[r2SCAN+rVV10] bare tungsten(110), reaction [C4H10O3P]H* + Ru(EtCp)2 → [C4H10O3P]Ru(EtCp)* + EtCpH (Ru(EtCp)2 = bis(ethylcyclopentadienyl)ruthenium) at a full inhibitor layer of butylphosphonic acid (bound by BuPO3H2 → PC4H10O3* + ½ H2; 5.4 per nm²), supercell area of 1.48 nm² (remark: not checked against measurements; from a constrained structure, not a true saddle): ETS relative to the separated reactants = 6.71 eV, activation energy from the adsorbed state = 7.30 eV
[optB88-vdW//r2SCAN+rVV10] non-crystalline SiO2 with 4.1 surface OH groups per square nanometer, reaction O-[C6H15Si]* + Ru(EtCp)2 → O-Ru(EtCp)* + [C6H15Si]EtCp (Ru(EtCp)2 = bis(ethylcyclopentadienyl)ruthenium) at a full inhibitor layer of butyl(dimethylamino)dimethylsilane (bound by SiMe2(nBu)(NMe2) + H* → SiC6H15* + C2H7N; 2.1 per nm²), supercell area of 1.45 nm² (remark: not checked against measurements; from a constrained structure, not a true saddle; one patch of a glass that a learned potential made; the slab has a lower form): ETS relative to the separated reactants = 3.20 eV, activation energy from the adsorbed state = 4.18 eV